DFT results

According to revPBE, 2H-SiC has a total energy with respect to the P3m1 structure of 2.78 meV per atom.